compound  symmetry  functional  remark  bulk/shear modulus ratio  longitudinal speed of sound [km/s]  transverse acoustic velocity [km/s]  mean acoustic wave velocity [km/s]  T_D [K]  κ_L,min [W m⁻¹ K⁻¹]
orthorhombic Ca2LaSi4  No. 71  r²SCAN  metallic, and in good metals electrons carry most of the heat  1.36  6.26  3.81  4.21  443  0.96
TiGaAl2  P4/mmm  r²SCAN  metallic, and in good metals electrons carry most of the heat  1.69  6.66  3.83  4.25  510  1.3
monoclinic BaS6Sr5  No. 12  r2SCAN+rVV10  -  1.56  5.09  2.99  3.32  325  0.67
monoclinic CuPSe3  No. 12  r2SCAN+rVV10  -  1.93  3.10  1.72  1.91  202  0.46
cubic AuIn5Se8  No. 216  r2SCAN+rVV10  metallic, and in good metals electrons carry most of the heat  4.18  3.68  1.57  1.77  178  0.43
monoclinic CaO7P2Zn  No. 14  r²SCAN  -  1.87  6.07  3.39  3.78  492  1.4
trigonal Ba2Sr7  No. 162  r²SCAN  metallic, and in good metals electrons carry most of the heat  1.75  2.60  1.48  1.65  126  0.20
Zr2TiPt9  P4/mmm  r²SCAN  metallic, and in good metals electrons carry most of the heat  2.16  4.80  2.57  2.87  340  0.88